Simulation summary

Ga2Co3Ge [Cmmm], shear strain of +2.4% between the [100] and [001] directions by DFT-r2SCAN (remark: doubtful: two programs disagree under PBEsol) => longest distance from Co to its first shell of neighbours 2.972 Å
CoYLa [Immm], under 2 GPa by DFT-r2SCAN => longest distance from Co to its first shell of neighbours 2.810 Å, change in volume -4.375 %
Y2CoRu3P4 [C222], -1% biaxial strain in the (001) plane by DFT-r2SCAN => longest distance from Co to its first shell of neighbours 2.284 Å, strain normal to the (001) plane 0.535 %
BiCoS [Pmn2_1], under biaxial strain of +0.75% in the (010) plane by DFT-r2SCAN => longest distance from Co to its first shell of neighbours 2.585 Å, strain normal to the (010) plane -0.591 %
CoZr3 [Cmcm] by DFT-r2SCAN => longest distance from Co to its first shell of neighbours 2.616 Å
AgCoTe4 [P2/m], under 1.5 GPa by DFT-r2SCAN => longest distance from Co to its first shell of neighbours 2.583 Å, change in volume -4.043 %
cobalt monogermanide [Pnma] by DFT-r2SCAN => longest distance from Co to its first shell of neighbours 2.449 Å